Computed values

MnGe4Se5, thin film exposing the (100) face, roughly 9 Å in thickness, outermost Ge sites occupied by Sn
functional: HSE06
largest single-site spin moment (m_max): 4.477 μ_B

Pb2ZrTiO6 [Cm], H substituting for O (next to 2 Zr), 1 in 18
functional: PBEsol
largest single-site spin moment (m_max): 0.204 μ_B

cubic Ba2OsInO6 [Fm-3m, No. 225]
functional: OFR2
remark: not the ground state
largest single-site spin moment (m_max): 1.947 μ_B

rhombohedral LiTbSe2 [R-3m, No. 166]
functional: vdW-DF2
largest single-site spin moment (m_max): 5.718 μ_B

monoclinic Rb2VF2Cl4(110) [C2/m, No. 12], thickness t = 22.4 Å
functional: HSEsol
largest single-site spin moment (m_max): 0.810 μ_B

Cu2GaFeS4 [C2]
functional: HSE06
largest single-site spin moment (m_max): 3.844 μ_B

GdPdSb, thin film exposing the (10-10) face, roughly 8 Å in thickness, outermost Pd sites occupied by Ni
functional: HSE03
largest single-site spin moment (m_max): 7.133 μ_B

orthorhombic YFeO3 [Pnma], (001) surface, 7.7 Å film
functional: HSE06
remark: doubtful: the run may have ended in a false, metastable or unconverged electronic or spin state
largest single-site spin moment (m_max): 3.945 μ_B